Formula  Symmetry  Functional  Result
O₁₂TaWY₅  C2  r2SCAN  ρ 6.56 g cm⁻³; signed distance to the hull of all other phases (positive above) 37 meV atom⁻¹; cohesive energy (E_coh) 7.22 eV atom⁻¹
BiN₇Y₇  P4/mmm  r2SCAN  ρ 6.53 g cm⁻³; cohesive energy (E_coh) 6.06 eV atom⁻¹; density of states at the Fermi level 0.108 per eV per atom
CaSnTe2  Cmcm  r²SCAN+rVV10  ρ 5.32 g cm⁻³; signed distance to the hull of all other phases (positive above) 68 meV atom⁻¹; cohesive energy (E_coh) 3.69 eV atom⁻¹
NiRhTaTe2  Pnma  r2SCAN  ρ 9.30 g cm⁻³; signed distance to the hull of all other phases (positive above) 55 meV atom⁻¹; cohesive energy (E_coh) 4.94 eV atom⁻¹; density of states at the Fermi level 0.65 per eV per atom
HfMo15C8  P1  r2SCAN  ρ 9.42 g cm⁻³; signed distance to the hull of all other phases (positive above) 24 meV atom⁻¹; cohesive energy (E_coh) 6.50 eV atom⁻¹; density of states at the Fermi level 0.50 per eV per atom
AsNb₂PSi₂  Pmma  r2SCAN  ρ 6.13 g cm⁻³; signed distance to the hull of all other phases (positive above) 18 meV atom⁻¹; cohesive energy (E_coh) 5.41 eV atom⁻¹; density of states at the Fermi level 0.20 per eV per atom
Mg₂MoO₄  Fd3̄m  r²SCAN+U  ρ 4.46 g cm⁻³; signed distance to the hull of all other phases (positive above) 112 meV atom⁻¹
MgP₂  Pna2₁  r2SCAN  ρ 2.07 g cm⁻³; signed distance to the hull of all other phases (positive above) 63 meV atom⁻¹; cohesive energy (E_coh) 3.31 eV atom⁻¹
KSi2P3  C2/c  r2SCAN  ρ 2.30 g cm⁻³; signed distance to the hull of all other phases (positive above) -81 meV atom⁻¹; cohesive energy (E_coh) 3.84 eV atom⁻¹
Nb₃Se₂  I4/mmm  optB86b-vdW  ρ 7.45 g cm⁻³; signed distance to the hull of all other phases (positive above) 24 meV atom⁻¹; density of states at the Fermi level 0.40 per eV per atom
Li17MnN6  Pmmm  r2SCAN  ρ 1.62 g cm⁻³; signed distance to the hull of all other phases (positive above) 45 meV atom⁻¹; cohesive energy (E_coh) 2.89 eV atom⁻¹
Ba₃Hf₅O₁₃  I4̄m2  r2SCAN  ρ 8.36 g cm⁻³; signed distance to the hull of all other phases (positive above) 51 meV atom⁻¹; cohesive energy (E_coh) 7.21 eV atom⁻¹